First-principles data

Crystal; System; Functional; Remark; E_TS relative to the gas-phase reactant [eV]
CH₃CH(CH₃)OH* → CH₃C(CH₃)OH* + H* on Ru(0001) precovered with 2.0 CH₂CHCHCH₂/nm²; lateral cell area: 1.02 nm²; RPBE//rev-vdW-DF2; any barrier to entering the layer is left out; 1.63
reaction Mo(C6H6)2* → Mo(cyclo[CCHCHCHCHCH])(C6H6)* + H* on Mo(321) precovered with 10.8 O per nm²; lateral cell area: 1.67 nm²; rev-vdW-DF2; "this method missed its lab check on clean surfaces' barriers; any barrier to entering the layer is left out"; -0.73